r²SCAN run on CeBiHf6Si8O32 (I-42m, tetragonal) (remark: the magnetic order is undecided) finished: net moment = 0.02 μB per atom
r²SCAN run on CaTe2O5 (P2_1/c, monoclinic) finished: density = 4.56 g/cm³, energy above competing phases = -15 meV/atom, cohesive energy = 4.36 eV/atom
r²SCAN run on Sc8InSeS11 (P-3m1, trigonal) finished: density = 2.96 g/cm³, cohesive energy = 5.31 eV/atom, states at Fermi level = 0.313 per eV per atom
r²SCAN+rVV10 run on Ba2HfS5 (P2, monoclinic) finished: net moment = 0.00 μB per atom
RPBE run on Ru3ZnGe2(100) (Cmmm, orthorhombic) finished: adsorption energy of H by RPBE = -0.50 eV, adsorption energy of S by RPBE = -1.53 eV, adsorption energy of H less that of S by RPBE = 1.03 eV
r²SCAN+rVV10 run on MnIn23As8Se23Br(100) (Cm, monoclinic) (remark: may be polar) finished: surface energy = 0.55 J/m²
r²SCAN+rVV10 run on Ag2MoO4 (Pnma) finished: density = 6.12 g/cm³, energy above competing phases = 20 meV/atom, cohesive energy = 4.70 eV/atom [lab value: Ag2MoO4 (Fd-3m): density = 6.18 g/cm³]
PBEsol run on RbMg6(BF4)F12 (C2/m, monoclinic) finished: density = 2.78 g/cm³, energy above competing phases = 33 meV/atom
optB86b-vdW run on W4Mo3As14Te14 (P3, trigonal) finished: energy of formation = -0.05 eV per atom
r²SCAN run on Hf8Cd2Al2N5 (P-3m1, trigonal) finished: density = 11.41 g/cm³, energy above competing phases = 48 meV/atom, cohesive energy = 6.17 eV/atom, states at Fermi level = 0.41 per eV per atom
r²SCAN+rVV10 run on Cs3Ga2BTe2S4 (C2/c, monoclinic) finished: volume = 37.0 Å³ per atom
r²SCANh run on Cu15B16HSe31S (P1, triclinic) finished: calculated band gap = 2.32 eV
r²SCAN run on MoB (Pnma, orthorhombic) finished: density = 8.57 g/cm³, energy above competing phases = 41 meV/atom, cohesive energy = 6.38 eV/atom, states at Fermi level = 0.52 per eV per atom [lab value: MoB (α, I41/amd): density = 8.65 g/cm³]
r²SCAN run on Ni6OsZn (Fm-3m, cubic) finished: net moment = 0.41 μB per atom
r²SCAN run on SrCa(CO3)2 (Pmc21), (010) surface finished: surface energy = 0.78 J/m²
HSE06 run on Na3As (P6_3cm, hexagonal) finished: calculated least direct gap = 0.75 eV, calculated band gap with spin-orbit coupling = 0.67 eV
r²SCAN run on Ba2Sc8Pd7Sb8S2 (P-4m2, tetragonal) finished: shear modulus = 39 GPa, Young's modulus = 102 GPa
r²SCAN run on Lu2GaSi2 (P4/mbm, tetragonal) finished: bulk modulus = 87 GPa
r²SCAN+rVV10 run on In2SbAs (P212121), (100) surface finished: surface energy = 0.45 J/m²
r²SCAN+rVV10 run on RbSc12In11Ta4Se36 (P-6m2, hexagonal) finished: net moment = 0.00 μB per atom
r²SCAN run on CsCuMoS4 (I-4), (110) surface finished: surface energy = 0.18 J/m²
r²SCAN run on perovskite YGaO3 (Pnma) finished: calculated least direct gap = 4.76 eV
r²SCAN run on La2Zr2O7 pyrochlore(211) finished: surface energy = 1.71 J/m²
r²SCAN+U run on NiCr3Ru4(BO3)8 (R-3) finished: energy of formation = -2.11 eV per atom
PBEsol run on Li3Cu (Fm-3m, cubic) finished: energy of formation = 0.05 eV per atom
r²SCAN+rVV10 run on KThMg2P2N (P4/nmm, tetragonal) finished: energy of formation = -1.19 eV per atom
r²SCAN run on PdAs3 (Im-3) finished: volume = 20.5 Å³ per atom
HSE06 run on FeSi7H6 (P-43m, cubic) finished: calculated band gap = 1.59 eV
G0W0@r²SCAN (with r²SCAN's spin-orbit coupling added) run on ordered WTe0.5Se1.5 (R3m, rhombohedral) finished: calculated least direct gap by G0W0 with spin-orbit coupling = 1.39 eV, calculated excess of the least direct gap over the band gap by G0W0 with spin-orbit coupling = 0.14 eV
a learned potential, on slabs that it relaxed and DFT didn't run on KNb13Bi2 (P4/nmm) finished: mean surface energy of the equilibrium shape, from slabs that a learned potential relaxed and DFT didn't = 0.34 J/m², share of the equilibrium shape on its main form of face, from slabs that a learned potential relaxed and DFT didn't = 86 %, flatness of the equilibrium shape, from slabs that a learned potential relaxed and DFT didn't = 11.19, elongation of the equilibrium shape, from slabs that a learned potential relaxed and DFT didn't = 1, sphericity of the equilibrium shape, from slabs that a learned potential relaxed and DFT didn't = 0.41
r²SCAN run on Pd4Sb(110) (C2/m, monoclinic) finished: surface energy = 1.22 J/m²
PBEsol run on B1 ZrN finished: shear modulus = 161 GPa, Young's modulus = 404 GPa [lab value: shear modulus = 160 GPa, Young's modulus = 500 GPa (cubic)]